First-principles data

formula & space group & theory & atomic volume [A^3/atom] \\
\hline
Na6 O1 Te2 & #225 & r2SCAN+rVV10 & 24.3 \\
Ag2 Bi2 La1 & #63 & r2SCAN+rVV10 & 25.8 \\